Q: What does r²SCAN+U give for the lutetium copper oxide Lu2CuO4 in I4/mmm?
A: The shear modulus G is 63 GPa and the Young's modulus (Y) is 168 GPa.

Task: estimate the r²SCAN+rVV10 result for Mg3HgTe4 in R3m.
Answer: formation energy per atom -0.81 eV per atom

Task: estimate the r2SCAN result for the (10-10) surface of Zr5GaSb3 in P63/mcm.
Answer: vacuum work function 4.14 eV

Q: What does an optimally tuned hybrid (PBE-based, with a spin-orbit correction) give for GeSiO4 in P3_121?
A: The calculated energy difference ΔEg between the smallest direct and fundamental band gaps using the optimally tuned (OT) hybrid is 0.11 eV.

Q: What does HSE06 give for Cu3BS4 in I-42m?
A: The calculated energy gap is 0.00 eV.

Q: What does r2SCAN give for BaAuZn2Ge in I4mm?
A: The Drude plasma frequency calculated with r2SCAN is 4.88 eV, the r2SCAN resistivity of a square wire of width 8 nm at room temperature is 32.9 micro-ohm cm, the phonon contribution to the resistivity at 77 K (Ziman formula, r2SCAN meta-GGA) is 4.93 micro-ohm cm, the Drude scattering time τ at room temperature is 8.8 fs, the r2SCAN phonon-limited TCR at room temperature is 0.344 % per K and the maximum-to-minimum directional resistivity ratio from the r²SCAN functional is 1.32.

Q: What does r2SCAN give for the vanadium germanide V5Ge3 in P6_3/mcm?
A: The bulk modulus is 124 GPa.

Task: estimate the HSE06 result for the niobium nitride Nb3N2 in Immm.
Answer: formation energy per atom -1.05 eV per atom

Task: estimate the Boltzmann equation in r²SCAN result for half-Heusler zirconium nickel stannide.
Answer: Wigner coherence term as a fraction of the total lattice thermal conductivity at room temperature (r2SCAN, Boltzmann transport) 0.68 %, r2SCAN Boltzmann-transport lattice thermal conductivity anisotropy (highest/lowest direction) at room temperature 1.00, r2SCAN BTE phonon thermal conductivity κph in the direction of poorest heat conduction at room temperature 17.87 W m⁻¹ K⁻¹, mean fractional phonon linewidth at room temperature from r²SCAN Boltzmann transport calculations 0.53 % and isotropic average of the lattice thermal conductivity at room temperature at the r2SCAN level 17.9 W m⁻¹ K⁻¹
In the lab, it shows a thermal conductivity of 17.2 W/(m K) (half-Heusler, 298 K, annealed one week).

Q: What does r2SCAN give for TiGeO3 in R-3?
A: The formation energy per atom is -2.45 eV per atom.

Q: What does r²SCAN+rVV10 give for CdTeI in C2/m?
A: The magnetization M is 0.00 μB per atom.

Task: estimate the r2SCAN result for Ba2GeS4 in Pnma.
Answer: bulk modulus 35 GPa